Q: What does one-shot HSE06 on r²SCAN+rVV10 orbitals and geometries give for a freestanding nanosheet of polar Pmn2_1-phase HfO2 with (110) faces and 8 cation layers (pristine surface, indexed using lattice parameters 3.4, 5.1 and 3.8 Å) (remark: not checked against measurements; the k-mesh can miss a band edge)?
A: The mean ionization potential (IP) of the top and bottom surfaces is 7.61 eV, the EA (average of both surfaces) is 2.41 eV and the theoretical Eg (counting any surface states) is 5.20 eV.

Task: estimate the one-shot HSE06 on r²SCAN+rVV10 orbitals and geometries result for a slab model of the tetragonal ZrO2 (101) surface (P42/nmc, free-standing, 5 cation layers) (H2O adsorbed on both surfaces at 4 per 45 Å² each, indexed to lattice parameters 3.6, 3.6 and 5.2 Å) (remark: not checked against measurements; sensitive to the arrangement of H; the k-mesh can miss a band edge).
Answer: mean ionization potential (IP) of the top and bottom surfaces 6.66 eV, EA (average of both surfaces) 0.94 eV and theoretical Eg (counting any surface states) 5.72 eV

Q: What does HSE06 on r²SCAN+rVV10 geometries give for a slab model of the orthorhombic Pca21 Hf0.5Zr0.5O2 (001) surface (free-standing, 4 cation layers) (polar axis ∥ c, alternating Hf/Zr planes, 2 × (O → 2 F) per face per 26 Å², +/− faces from as-cut P) (remark: not checked against measurements; the film left that phase as it relaxed, and what it became depends on the search; the k-mesh can miss a band edge)?
A: The surface ionization energy at the positive end of the polarization is 8.63 eV, the ionization potential of the negatively polarized surface is 8.63 eV, the electron affinity (positive polarization face) is 2.91 eV, the χ (P⁻ surface) is 2.91 eV and the theoretical Eg (counting any surface states) is 5.73 eV.

Task: estimate the r²SCAN+rVV10 result for the 10-cation-layer free-standing (110) slab of NaCl-type MgO (Fm-3m) (2×2 slab model with a 50 Å² cross section, 2 HCl added to each of its two faces) (remark: the same calculation in HSE06 missed its lab check; sensitive to the arrangement of H; the k-mesh can miss a band edge).
Answer: bulk-referenced ionization potential (average of the two surfaces) 7.98 eV